DFT results

Compound & Symmetry & Case & expt. & Functional & Theoretical lowest direct bandgap [eV] \\
\hline
ordered Sn$_{0.5}$Ge$_{0.5}$O$_2$ & P$\bar{4}$2$_1$m & - & - & optB88-vdW & 0.758 \\
Sn$_3$ZnO$_4$ & Pmm2 & 2D sheet, 2-layer slab & - & r2SCAN+D3(BJ)-ATM & 1.802 \\
YIn2GaN4 & Cm & - & - & RPBE & 0.678 \\
La$_2$O$_2$Te (101) surface & I4/mmm & film 11.8 angstroms in thickness & - & DFT (PBE) & 1.601 \\
InGaSe2 & Pm & sheet, 1 layer & - & HSE06@PBE & 2.567 \\
diamond cubic Si (111) surface & - & H-terminated 15.7 Å slab & bulk Si (Fd-3m): smallest direct gap = 3.4 eV (300 K) & PBE0@PBE & 3.050 \\
PbCdTe$_2$ & R3m & - & - & PBE+D3(BJ) & 0.703 \\
La$_2$SO$_6$ (001) surface & C2/c & film 15.9 angstroms in thickness & bulk La2SO6 (monoclinic, C2/c): band gap = 5.3 eV & DFT (PBEsol) & 4.107 \\